Calculations on a lone Hf adatom at a step of Ir(100) whose edge runs along a close-packed row with transition-state theory on RPBE with r2SCAN+rVV10's prefactor (remark: the same calculation in r2SCAN+rVV10 missed its lab check on barriers) yield a rate per path of hopping on the terrace (25 °C) of 1.4e-07 s⁻¹, a rate per path of hopping on the terrace (100 °C) of 0.00099 s⁻¹, a rate per path of hopping on the terrace (250 °C) of 24 s⁻¹ and a rate per path of hopping on the terrace (400 °C) of 6700 s⁻¹. Calculations on a lone Au adatom at a step of Pt(100) whose edge runs along a close-packed row with transition-state theory on PBEsol with r2SCAN+rVV10's prefactor (remark: the same calculation in r2SCAN+rVV10 missed its lab check on barriers) yield a rate per path of hopping on the terrace (25 °C) of 2.7 s⁻¹, a rate per path of hopping on the terrace (100 °C) of 650 s⁻¹, a rate per path of hopping on the terrace (250 °C) of 340000 s⁻¹ and a rate per path of hopping on the terrace (400 °C) of 1.1e+07 s⁻¹. With transition-state theory on PBEsol, we obtain for a lone Ag adatom at a square-microfaceted A step on Pd(111) (remark: the same calculation in r2SCAN+rVV10 missed its lab check on barriers) a rate per path of hopping on the terrace (25 °C) of 4.3e+10 s⁻¹. With transition-state theory on RPBE, we obtain for a single Mn adatom at an A step (with a square microfacet) of Ni(111) (remark: the same calculation in r2SCAN+rVV10 missed its lab check on barriers; only a scale, as the barrier is under 3 kT) a rate per path of hopping on the terrace (25 °C) of 2.2e+11 s⁻¹, a rate per path of hopping on the terrace (100 °C) of 3.4e+11 s⁻¹, a rate per path of hopping on the terrace (250 °C) of 5.4e+11 s⁻¹ and a rate per path of hopping on the terrace (400 °C) of 7e+11 s⁻¹. With transition-state theory on RPBE with PBEsol's prefactor, we obtain for a lone Pt adatom at a step of Rh(100) whose edge runs along a close-packed row (remark: the same calculation in r2SCAN+rVV10 missed its lab check on barriers) a rate per path of hopping on the terrace (25 °C) of 0.00061 s⁻¹, a rate per path of hopping on the terrace (100 °C) of 0.82 s⁻¹, a rate per path of hopping on the terrace (250 °C) of 3000 s⁻¹ and a rate per path of hopping on the terrace (400 °C) of 280000 s⁻¹. Calculations on a single Al adatom at an A step (with a square microfacet), with Ag in every second site of its edge, of Al(111) with transition-state theory on RPBE with r2SCAN+rVV10's prefactor (remark: the same calculation in r2SCAN+rVV10 missed its lab check on barriers; the adatom is metastable, as it's lower once it enters or rearranges the surface; the added element's arrangement is assumed; only a scale, as the barrier is under 3 kT) yield a rate per path of hopping on the terrace (25 °C) of 9.2e+11 s⁻¹, a rate per path of hopping on the terrace (100 °C) of 1.2e+12 s⁻¹, a rate per path of hopping on the terrace (250 °C) of 1.5e+12 s⁻¹ and a rate per path of hopping on the terrace (400 °C) of 1.7e+12 s⁻¹. With transition-state theory on PBEsol, we obtain for a single Ag adatom at a close-packed step of Ta(110) (remark: the same calculation in r2SCAN+rVV10 missed its lab check on barriers; the search for paths was incomplete) a rate per path of hopping on the terrace (25 °C) of 6.2e+06 s⁻¹, a rate per path of hopping on the terrace (100 °C) of 7.1e+07 s⁻¹, a rate per path of hopping on the terrace (250 °C) of 1.1e+09 s⁻¹ and a rate per path of hopping on the terrace (400 °C) of 5.2e+09 s⁻¹. With transition-state theory on PBEsol with r2SCAN+rVV10's prefactor, we obtain for an Au adatom at a close-packed step edge on Au(100) (remark: the same calculation in r2SCAN+rVV10 missed its lab check on barriers) a rate per path of hopping on the terrace (25 °C) of 2.5 s⁻¹, a rate per path of hopping on the terrace (100 °C) of 620 s⁻¹, a rate per path of hopping on the terrace (250 °C) of 340000 s⁻¹ and a rate per path of hopping on the terrace (400 °C) of 1.1e+07 s⁻¹.